Computed values

Li2CdI4 (Cmmm) was studied in r2SCAN, where its volumetric mass density equals 4.723 g/cm3, its average nearest-neighbor distance equals 3.011 Å, its a-axis lattice constant equals 8.577 Å, its b-axis lattice constant equals 12.15 Å, its c-axis length equals 4.276 Å and its mean bond length at the Li site for 6-fold coordination equals 3.032 Å.